Calculations on MgAgZnAl2 [I4mm] with DFT-r2SCAN yield an electron occupation of the 4d subshell per silver atom of 9.8, an Ag 4d-band center vs. E$_F$ (occupied states) of -5.64 eV, an electron occupation of the 3d subshell per zinc atom of 9.9, a Zn 3d-band center vs. E$_F$ (occupied states) of -7.65 eV, an electron occupation of the 3p subshell per aluminum atom of 2.6 and an Al 3p-band center vs. E$_F$ (occupied states) of -3.56 eV.
Calculations on tetragonal AsCuMn with DFT-r2SCAN yield an electron occupation of the 4p subshell per arsenic atom of 4.4 and an As 4p-band center vs. E$_F$ (occupied states) of -4.68 eV.
Calculations on trigonal ordered Hg$_{0.8}$Cd$_{0.2}$Te [P3m1, #156] with r2SCAN+rVV10 yield an electron occupation of the 5p subshell per tellurium atom of 4.9 and a Te 5p-band center vs. E$_F$ (occupied states) of -2.43 eV.
Calculations on tetragonal Ag$_3$Al$_4$Ca$_2$Mg [P$\bar{4}$m2, #115] with DFT-r2SCAN yield an electron occupation of the 4d subshell per silver atom of 9.8, an Ag 4d-band center vs. E$_F$ (occupied states) of -5.53 eV, an electron occupation of the 3p subshell per aluminum atom of 2.8 and an Al 3p-band center vs. E$_F$ (occupied states) of -2.34 eV.
With r2SCAN+rVV10, we obtain for tetragonal K$_5$NaO$_2$Se [P4/mmm, #123] an electron occupation of the 3p subshell per potassium atom of 6.0, a mean energy of the filled potassium 3p states measured from the valence band edge of -13.40 eV, an electron occupation of the 2p subshell per oxygen atom of 5.4, a mean energy of the filled oxygen 2p states measured from the valence band edge of -0.38 eV, an electron occupation of the 4p subshell per selenium atom of 5.3 and a mean energy of the filled selenium 4p states measured from the valence band edge of -0.98 eV.
With DFT-r2SCAN, we obtain for rhombohedral Au$_4$Ga$_2$Zr [R$\bar{3}$m, #166] an electron occupation of the 4d subshell per zirconium atom of 3.0, a Zr 4d-band center vs. E$_F$ (occupied states) of -2.64 eV, an electron occupation of the 5d subshell per gold atom of 9.6, an Au 5d-band center vs. E$_F$ (occupied states) of -4.96 eV, an electron occupation of the 4s subshell per gallium atom of 1.3 and a Ga 4s-band center vs. E$_F$ (occupied states) of -7.12 eV.
With DFT-r2SCAN, we obtain for orthorhombic FeHfMo [Imma, #74] an electron occupation of the 5d subshell per hafnium atom of 3.0, a Hf 5d-band center vs. E$_F$ (occupied states) of -1.95 eV, an electron occupation of the 4d subshell per molybdenum atom of 5.4, a Mo 4d-band center vs. E$_F$ (occupied states) of -2.34 eV, an electron occupation of the 3d subshell per iron atom of 6.7 and a Fe 3d-band center vs. E$_F$ (occupied states) of -2.57 eV.
With DFT-r2SCAN, we obtain for orthorhombic DyPtSi [Pnma, #62] an electron occupation of the 5d subshell per dysprosium atom of 2.2, a Dy 5d-band center vs. E$_F$ (occupied states) of -3.02 eV, an electron occupation of the 5d subshell per platinum atom of 8.9, a Pt 5d-band center vs. E$_F$ (occupied states) of -4.02 eV, an electron occupation of the 3p subshell per silicon atom of 3.0 and a Si 3p-band center vs. E$_F$ (occupied states) of -3.37 eV.
With DFT-r2SCAN, we obtain for Y2BiH3 [C2/m] an electron occupation of the 1s subshell per hydrogen atom of 1.2 and a mean energy of the filled hydrogen 1s states measured from the valence band edge of -5.14 eV.
Calculations on C5H4N4O [P21/c] with r2SCAN+rVV10 yield an electron occupation of the 2p subshell per nitrogen atom of 3.2 and a mean energy of the filled nitrogen 2p states measured from the valence band edge of -4.37 eV.
Calculations on tetragonal AgF$_6$InNa [P4$_2$nm, #102] with DFT-r2SCAN yield an electron occupation of the 2p subshell per fluorine atom of 5.6 and a mean energy of the filled fluorine 2p states measured from the valence band edge of -2.90 eV.
With r2SCAN+rVV10, we obtain for triclinic C$_{26}$H$_{16}$N$_8$O$_4$ [P$\bar{1}$, #2] an electron occupation of the 2p subshell per carbon atom of 2.5, a mean energy of the filled carbon 2p states measured from the valence band edge of -5.55 eV, an electron occupation of the 1s subshell per hydrogen atom of 0.6, a mean energy of the filled hydrogen 1s states measured from the valence band edge of -6.76 eV, an electron occupation of the 2p subshell per oxygen atom of 4.6 and a mean energy of the filled oxygen 2p states measured from the valence band edge of -5.50 eV.
With DFT-r2SCAN, we obtain for orthorhombic Ce$_2$LaPd$_2$Rh$_2$Si$_4$ [Immm, #71] an electron occupation of the 4f subshell per cerium atom of 1.1, a Ce 4f-band center vs. E$_F$ (occupied states) of -0.40 eV, an electron occupation of the 4d subshell per rhodium atom of 8.3, a Rh 4d-band center vs. E$_F$ (occupied states) of -3.33 eV, an electron occupation of the 4d subshell per palladium atom of 9.2 and a Pd 4d-band center vs. E$_F$ (occupied states) of -3.71 eV.
With DFT-r2SCAN, we obtain for monoclinic BiCuGe$_2$O$_6$ [C2/c, #15] an electron occupation of the 4s subshell per germanium atom of 0.5, a mean energy of the filled germanium 4s states measured from the valence band edge of -9.32 eV, an electron occupation of the 4p subshell per germanium atom of 1.0, a mean energy of the filled germanium 4p states measured from the valence band edge of -6.19 eV, an electron occupation of the 2p subshell per oxygen atom of 5.0 and a mean energy of the filled oxygen 2p states measured from the valence band edge of -4.60 eV.
With r2SCAN+rVV10, we obtain for monoclinic AsSe$_2$Sn$_4$Te [P2/m, #10] an electron occupation of the 5s subshell per tin atom of 1.8, a Sn 5s-band center vs. E$_F$ (occupied states) of -6.19 eV, an electron occupation of the 5p subshell per tin atom of 1.9, an electron occupation of the 4s subshell per arsenic atom of 1.7, an As 4s-band center vs. E$_F$ (occupied states) of -10.56 eV and an electron occupation of the 4p subshell per arsenic atom of 3.7.
With DFT-r2SCAN, we obtain for monoclinic La$_7$Pt$_4$Ru [Cm, #8] an electron occupation of the 5d subshell per lanthanum atom of 2.1, a La 5d-band center vs. E$_F$ (occupied states) of -2.29 eV, an electron occupation of the 4f subshell per lanthanum atom of 0.2, a La 4f-band center vs. E$_F$ (occupied states) of -2.30 eV, an electron occupation of the 4d subshell per ruthenium atom of 7.5 and a Ru 4d-band center vs. E$_F$ (occupied states) of -1.94 eV.